Q: What does r2SCAN+rVV10 give for a Br atom (bonded to Ti) of intact adsorbed TiBr4 on bare α-Al2O3(0001) (coverage 0.73 per nm²) (remark: partly dissociated, with a bond stretched by over 18%)?
A: The internuclear distance of the bromine-titanium bond is 2.46 Å and the height along the surface normal, measured from the adsorbate-free slab's topmost heavy atom is 2.7 Å.